DFT results

When C2H5N11O2 [P-1] is calculated with r2SCAN + spin-orbit coupling, the r2SCAN gap with the coupling is 2.20 eV.